Formula; Space group; Functional; Remark; Result
Rb₂PBr₅; I4mm, tetragonal; PBEsol; -; "shear modulus (VRH average) 6.67 GPa; Young's modulus (Voigt–Reuss–Hill average) 16.82 GPa; c11 19.38 GPa; c12 6.33 GPa; c13 8.96 GPa"
BiCuRb₂Cs₃Sb; R3m, rhombohedral; r2SCAN; -; "shear modulus (VRH average) 6.55 GPa; Young's modulus (Voigt–Reuss–Hill average) 17.06 GPa; ΔH_mix relative to Cs₃Rb₂CuSb₂ (R3̄m) and Cs₃Rb₂CuBi₂ (R3̄m) 0.406 meV per atom; VRH Poisson's ratio 0.302; longitudinal sound velocity vl (polycrystalline) 2.236 km/s; vt (polycrystal) 1.191 km/s"
Bi₆SbAs₃Se₄; P1, triclinic; PET-MAD-S 1.6 (machine-learned potential); -; "shear modulus (VRH average) 14.73 GPa; Young's modulus (Voigt–Reuss–Hill average) 38.50 GPa; max. Γ phonon freq. (computed cell) 209.1 cm^-1; ΔH_mix relative to Bi₃Sb₂Se₂ (C2/m) and Bi₃As₂Se₂ (C2/m) 5.003 meV per atom; VRH Poisson's ratio 0.307; longitudinal sound velocity vl (polycrystalline) 2.651 km/s"
V-Mo-W compound V₉MoW; Cm, monoclinic; PET-OMat-S (machine-learned potential); -; "shear modulus (VRH average) 25.58 GPa; Young's modulus (Voigt–Reuss–Hill average) 73.35 GPa; max. Γ phonon freq. (computed cell) 258.0 cm^-1; ΔH_mix relative to V₉Mo₂ (C2/m) and V₉W₂ (C2/m) 0.266 meV per atom; VRH Poisson's ratio 0.433; longitudinal sound velocity vl (polycrystalline) 5.209 km/s"
Fr₃CsCuBr₃ (francium cesium copper bromide); Amm2, orthorhombic; r2SCAN; -; "shear modulus (VRH average) 4.54 GPa; Young's modulus (Voigt–Reuss–Hill average) 11.84 GPa; ΔH_mix relative to Fr₄CuBr₃ (Cmmm) and Cs₄CuBr₃ (Cmmm) 0.879 meV per atom; VRH Poisson's ratio 0.304; longitudinal sound velocity vl (polycrystalline) 1.900 km/s; vt (polycrystal) 1.008 km/s"
Ga5NP4; I-4; MACE-MPA-0+D3(BJ) (machine-learned potential); -; "shear modulus (VRH average) 42.51 GPa; Young's modulus (Voigt–Reuss–Hill average) 109.6 GPa; c11 133.1 GPa; c12 57.77 GPa; c13 67.90 GPa; c33 125.2 GPa"
YbNi₂P₂ (ytterbium nickel phosphide); Fmmm, orthorhombic; r2SCAN; -; "shear modulus (VRH average) 83.31 GPa; Young's modulus (Voigt–Reuss–Hill average) 209.3 GPa; longitudinal sound velocity vl (polycrystalline) 5.456 km/s; vt (polycrystal) 3.125 km/s; Debye temperature (elastic) 431.8 K"
Ti-Ta-Mo compound TiTaMo₃; Fmm2, orthorhombic; EAM (force field); -; "shear modulus (VRH average) 88.74 GPa; Young's modulus (Voigt–Reuss–Hill average) 233.2 GPa; VRH Poisson's ratio 0.314; longitudinal sound velocity vl (polycrystalline) 5.590 km/s; vt (polycrystal) 2.910 km/s; Debye temperature (elastic) 381.8 K"
Co-Ag-Al compound Co₂Ag₅Al; P4mm, tetragonal; EAM (force field); -; "shear modulus (VRH average) 41.76 GPa; Young's modulus (Voigt–Reuss–Hill average) 112.4 GPa; max. Γ phonon freq. (computed cell) 273.3 cm^-1; VRH Poisson's ratio 0.346; longitudinal sound velocity vl (polycrystalline) 4.410 km/s; vt (polycrystal) 2.141 km/s"
Pt₂Cd₂SiGe; Pmc2₁, orthorhombic; PET-OMAD-S (machine-learned potential); doubtful: it relaxed to a cell whose proportions differ from the given one's by over 8%; "shear modulus (VRH average) 29.69 GPa; Young's modulus (Voigt–Reuss–Hill average) 82.56 GPa; max. Γ phonon freq. (computed cell) 316.0 cm^-1; ΔH_mix relative to CdPtSi (Pnma) and CdPtGe (Pnma) 0.116 meV per atom; VRH Poisson's ratio 0.390; longitudinal sound velocity vl (polycrystalline) 3.759 km/s"
SrBi₂TiO₆ (strontium bismuth titanium oxide); R3, rhombohedral; PBEsol; -; "shear modulus (VRH average) 23.05 GPa; Young's modulus (Voigt–Reuss–Hill average) 63.56 GPa; c11 162.7 GPa; c12 131.9 GPa"
Ta2Ru3IrAl2; P4mm; PET-OMAD-S (machine-learned potential); -; "shear modulus (VRH average) 94.14 GPa; Young's modulus (Voigt–Reuss–Hill average) 248.9 GPa; c11 293.0 GPa; c12 192.9 GPa; c13 194.7 GPa; c33 360.2 GPa"
Ni-Au-Zn compound NiAu₂Zn₂; C2/m, monoclinic; SevenNet-l3i5 (machine-learned potential); -; "shear modulus (VRH average) 14.39 GPa; Young's modulus (Voigt–Reuss–Hill average) 41.29 GPa; VRH Poisson's ratio 0.434; longitudinal sound velocity vl (polycrystalline) 3.129 km/s; vt (polycrystal) 1.067 km/s; Debye temperature (elastic) 145.4 K"
KAlTe2; C2/c; HSE06; -; "shear modulus (VRH average) 6.51 GPa; Young's modulus (Voigt–Reuss–Hill average) 16.51 GPa; VRH Poisson's ratio 0.269; longitudinal sound velocity vl (polycrystalline) 2.416 km/s; vt (polycrystal) 1.359 km/s; Debye temperature (elastic) 134.1 K"
Cu₃AlGa₂Te₆ (copper aluminum gallium telluride); P31m, trigonal; PET-OMat-S (machine-learned potential); -; "shear modulus (VRH average) 18.46 GPa; Young's modulus (Voigt–Reuss–Hill average) 48.76 GPa; max. Γ phonon freq. (computed cell) 323.3 cm^-1; ΔH_mix relative to CuGaTe₂ (P3m1) and CuAlTe₂ (P3m1) -1.797 meV per atom; VRH Poisson's ratio 0.321; longitudinal sound velocity vl (polycrystalline) 3.574 km/s"
AlAgSiTeSe₃; P1, triclinic; MACE-MPA-0 (machine-learned potential); -; "shear modulus (VRH average) 16.41 GPa; Young's modulus (Voigt–Reuss–Hill average) 42.19 GPa; max. Γ phonon freq. (computed cell) 367.6 cm^-1; ΔH_mix relative to AgAlSiTe₄ (I4̄) and AgAlSiSe₄ (I4̄) 7.226 meV per atom; VRH Poisson's ratio 0.286; longitudinal sound velocity vl (polycrystalline) 3.444 km/s"
Mn-Pd-Ag-Au compound Mn₂Pd₃Ag₄Au₂; C2/m, monoclinic; PET-OMat-S (machine-learned potential); -; "shear modulus (VRH average) 39.77 GPa; Young's modulus (Voigt–Reuss–Hill average) 107.0 GPa; max. Γ phonon freq. (computed cell) 178.3 cm^-1; ΔH_mix relative to Mn₂Pd₃Au₆ (C2/m) and Mn₂Pd₃Ag₆ (C2/m) -19.77 meV per atom; VRH Poisson's ratio 0.345; longitudinal sound velocity vl (polycrystalline) 3.828 km/s"
ZrNbCN; P3m1; PET-OMat-S (machine-learned potential); -; "shear modulus (VRH average) 127.7 GPa; Young's modulus (Voigt–Reuss–Hill average) 326.3 GPa; c11 446.8 GPa; c12 141.1 GPa; c13 132.9 GPa; c33 497.6 GPa"
ZnMgGeO₄; Imma, orthorhombic; PBEsol; -; "shear modulus (VRH average) 83.98 GPa; Young's modulus (Voigt–Reuss–Hill average) 217.8 GPa; max. Γ phonon freq. (computed cell) 734.5 cm^-1; ΔH_mix relative to Mg₂GeO₄ (Fd3̄m) and Zn₂GeO₄ (Fd3̄m) -5.133 meV per atom; VRH Poisson's ratio 0.296; longitudinal sound velocity vl (polycrystalline) 7.437 km/s"
MgHg3SeTe3; R3m; PBEsol; -; "shear modulus (VRH average) 12.64 GPa; Young's modulus (Voigt–Reuss–Hill average) 34.44 GPa; c11 63.73 GPa; c12 34.12 GPa; c13 28.64 GPa; c33 65.78 GPa"
Sr-Au-Zn compound SrAu₂Zn₂; I4/mmm, tetragonal; MACE-MPA-0 (machine-learned potential); -; "shear modulus (VRH average) 15.04 GPa; Young's modulus (Voigt–Reuss–Hill average) 41.53 GPa; c11 70.04 GPa; c12 44.00 GPa; c13 54.69 GPa; c33 80.86 GPa"
Cd₂PbRbCsSe₄; Cm, monoclinic; PET-OMAD-S+D3(BJ) (machine-learned potential); -; "shear modulus (VRH average) 16.22 GPa; Young's modulus (Voigt–Reuss–Hill average) 41.18 GPa; max. Γ phonon freq. (computed cell) 206.5 cm^-1; ΔH_mix relative to Rb₂PbCd₂Se₄ (C2/m) and Cs₂PbCd₂Se₄ (C2/m) 2.042 meV per atom; VRH Poisson's ratio 0.269; longitudinal sound velocity vl (polycrystalline) 2.903 km/s"
Ba-Pt compound Ba₂Pt₃; Cmce, orthorhombic; PET-OMAD-S (machine-learned potential); -; "shear modulus (VRH average) 28.28 GPa; Young's modulus (Voigt–Reuss–Hill average) 75.67 GPa; VRH Poisson's ratio 0.338; longitudinal sound velocity vl (polycrystalline) 3.148 km/s; vt (polycrystal) 1.558 km/s; Debye temperature (elastic) 179.2 K"
Fe₂NiAs (iron nickel arsenide); I4̄, tetragonal; PET-OMat-S (machine-learned potential); -; "shear modulus (VRH average) 45.00 GPa; Young's modulus (Voigt–Reuss–Hill average) 121.4 GPa; c11 185.0 GPa; c12 123.5 GPa; c13 103.4 GPa; c33 174.9 GPa"